First-principles data

Task: estimate the r2SCAN, with independent particles result for intermetallic NaHg₁₂ [No. 204].
Answer: film's extinction coefficient k at 248 nm 1.94 and film's refractive index n at 248 nm 0.62